Task: estimate the rev-vdW-DF2 result for Bi on Mo's site in free-standing monolayer 2H-MoS2 (remark: not checked against measurements).
Answer: formation energy when neutral (from solid Bi and bcc Mo) 6.24 eV

Task: estimate the HSE result for Cr on N's site in free-standing monolayer h-BN (remark: depends on the cell's size; a hybrid suits the metal reservoir poorly; a lower bound, as the guest's own compounds aren't counted; not checked against measurements).
Answer: defect formation energy in the neutral charge state, B-rich limit, bulk bcc Cr as the Cr reservoir 6.68 eV and defect formation energy in the neutral charge state, N-rich limit, bulk bcc Cr as the Cr reservoir 9.35 eV

Task: estimate the HSE result for C_S in freestanding 1L WS2 (2H phase, biaxial strain ε = +2%) (remark: a lower bound, as the guest's own compounds aren't counted; not checked against measurements).
Answer: formation energy in the neutral charge state in the W-rich limit, with C referenced to graphite 2.59 eV and formation energy in the neutral charge state in the S-rich limit, with C referenced to graphite 3.94 eV

Q: What does HSE give for intralayer Fe interstitial in free-standing monolayer 1T-SnS2 (remark: the same atoms are lower as another defect; a hybrid suits the metal reservoir poorly; not checked against measurements)?
A: The E_f(q = 0), μ_Fe = μ(bcc Fe) is 1.39 eV.